Simulation summary

According to r2SCAN meta-GGA, a Ga atom (bonded to 5 O; 3.87 Å from the defect) at an O vacancy holding one H (charge -1; as H on metal; the missing O was bonded to 2 In and 2 Zn; nearest metals In at 1.7 Å, Zn at 1.8 Å, In at 2.1 Å, Zn at 2.3 Å and Ga at 3.4 Å) in amorphous InGaZnO4 with a low mass density of 5.24 g cm⁻³ (remark: not checked against measurements; a learned potential made the glass; it may ionize in a larger cell; metals trap two of the electrons, and in HSE06 such forms are almost never as stable as charge +1; without the cell's charged background, about 0.2 eV higher per unit of positive charge; with the core hole its sign may differ) has a Ga 1s XPS binding energy shift (initial-state approximation) referenced to the mean of all Ga sites in the defect-free film of -0.15 eV and an initial-state chemical shift of the Ga 1s XPS binding energy from the same atom's defect-free value of -0.03 eV.